DFT results

| formula | space group | case | method | surface formation energy [J m⁻²] |
|---|---|---|---|---|
| AgRuScY | P4mm | (1 1 0) face, 9.3 Å slab | PBEsol | 1.40 |